Computed values

ωB97M-V//ωB97X-D3(BJ) run on gaseous Mo(CO)(NH3)⁻, anion of: ammine(carbonyl)molybdenum (remark: spin-contaminated) finished: ground state multiplicity M = 4
DFT (r2SCAN) run on wurtzite AlN with Y on 16.7% of the cation sites, (0001) film at -1% biaxial strain, one quasi-random Al40Y8N48 cell (remark: not checked against measurements) finished: longitudinal acoustic velocity along c (open circuit) = 9.41 km/s
transition-state theory on r²SCAN+rVV10 run on OH-terminated α-cristobalite SiO2(101), 4.9 single SiOH/nm², reaction O-SiMe2(NMe2)* + H2O + H2O → O-SiMe2(OH)* + HNMe2 + H2O (co-reactant's ligand exchange; following O-H* + SiMe2(NMe2)2 → O-SiMe2(NMe2)* + HNMe2; the grafted Si is bonded to one O of the surface), surface cell area 1.63 nm² (remark: this method missed its lab check on barriers) finished: log10(k/s⁻¹) from the adsorbed state at 100 °C = 2.7, log10(k/s⁻¹) from the adsorbed state at 200 °C = 4.8, log10(k/s⁻¹) from the adsorbed state at 300 °C = 6.1, log10(k/s⁻¹) from the adsorbed state at 400 °C = 7.1
DFT (PBEsol) run on slab of Si(001) with an otherwise unterminated 2×1 surface, band of the Ge-H stretch of GeH bonded to three Si (one mode per cell) at the reacting site before the step H* + H* → H2(g) (at neighbouring atoms of two dimers in one row (Si-H and Ge-H)), 2.4 nm² supercell finished: ν̃_harm = 2023 cm^-1
r²SCAN+rVV10 run on Al-doped rutile TiO2 with 2 Al replacing Ti and 1 O vacancy per 16 formula units, energetically preferred among sampled configurations, mechanically free (remark: not checked against measurements) finished: energy relative to 0.875 rutile TiO2 + 0.063 corundum Al2O3 = 97.3 meV per formula unit
r²SCAN-D4//ωB97X-D3(BJ) run on protolytic elimination of HI from NbI5 + CH3OH to form Nb(CH3O)I4 in the gas phase (remark: the same calculation in ωB97M-V missed its lab check on transition metals' reaction enthalpies) finished: reaction enthalpy ΔH_r (298 K) = -53.1 kJ mol⁻¹
DFT (PBEsol) run on lone W adatom on W(110) capped with one pseudomorphic Ag monolayer (remark: the same calculation in r2SCAN+rVV10 missed its lab check on metal adatoms; the clean slab's structure differs between functionals; the added element's arrangement is assumed) finished: E_b of the adatom relative to the free atom (negative = bound) = -3.408 eV
CCSD(T)//PBE0-D3(BJ) run on gas-phase reaction Mo(MeCp)(CO)2(NO) + NH3 → Mo(NH2)(CO)2(NO) + MeCpH (remark: not checked against measurements) finished: ΔrH(298 K) = 216.9 kJ mol⁻¹
PBE0-D3(BJ)//ωB97X-D3(BJ) run on gas-phase ion-pair formation e⁻ + Al(OMe) → Al⁺ + OCH3⁻ + e⁻ (remark: not checked against measurements) finished: minimum energy thermochemically required for the reaction at 0 K = 9.50 eV
r²SCAN+rVV10//rev-vdW-DF2 run on Hacac/Co(0001), Hacac: acetylacetone (enol) (remark: the same calculation in rev-vdW-DF2 missed its lab check on binding energies) finished: Gibbs free energy change on adsorption (harmonic) at 200 °C and 10 Pa = 0.13 eV, Gibbs free energy change on adsorption (harmonic) at 300 °C and 10 Pa = 0.43 eV, Gibbs free energy change on adsorption (harmonic) at 400 °C and 10 Pa = 0.73 eV
DFT (r2SCAN) run on polar o-phase of HfO2 (Pca2₁), +2% biaxially strained (101) film, homogeneous polarization reversal, O ions traversing the metal planes, Pbcm path (remark: not checked against measurements) finished: polarization reversal barrier = 211.9 meV per formula unit, half of the polarisation reversal 2P_s along the c-axis = 72.4 μC cm⁻²
DFT (r2SCAN) run on rutile O2Ti in #136, point defect S_{O} finished: nearest-neighbour distance d_NN of S (neighbour: O), charge +6 = 1.50 Å, distance of the S atom from the lattice site, charge +6 = 1.63 Å, nearest-neighbour distance d_NN of S (neighbour: Ti), charge 0 = 2.24 Å, distance of the S atom from the lattice site, charge 0 = 0.29 Å
r²SCAN + spin-orbit coupling + Boltzmann transport with a constant relaxation time run on CsCl-type AgSc, r²SCAN geometry (remark: the same calculation in r2SCAN missed its lab check on Hall coefficients for a constant mean free path) finished: low-field ordinary Hall constant at 295 K (positive if hole-like) = 0.445 ×10⁻¹⁰ m³/C
PBE0-D3(BJ)/SMD//B3LYP-D4 run on aqueous-phase hydrolysis of the Si-O linkage by water in the Si(OH)2F-OSiH3 cluster representing SiO2, model with 3 extra explicit waters, reacting associatively in pure water (remark: this method missed its lab check; the change with temperature is unreliable) finished: log10(k_Eyring/s⁻¹) per bond at 80 °C in pure water = 3.5, log10(k_Eyring/s⁻¹) per bond at 160 °C in pure water = 3.6
LAK with a full core hole on r²SCAN geometries run on InGaZnO4 (amorphous, low density, 5.24 g/cm³), O atom (of a hydroxyl; neighbours Ga at 2.02 Å (which has 5 O), In at 2.06 Å (5 O); H at 0.981 Å; 0.98 Å from the defect) at interstitial H (charge +1; as a hydroxyl; nearest metals Ga at 2.5 Å, Ga at 2.6 Å, Zn at 2.6 Å, In at 2.7 Å and Ga at 2.9 Å), broadened by 1 eV, energy scale aligned to the experimental peak of ZnO (remark: not checked against measurements; a learned potential made the glass) finished: cross-section at the top of the only O K-edge NEXAFS peak = 1.07 Mb
r²SCAN-D4//ωB97X-D3(BJ) run on gas-phase reaction e + SnOI → SnO + I⁺ + 2e (remark: not checked against measurements) finished: minimum energy thermochemically required for the reaction at 0 K = 11.36 eV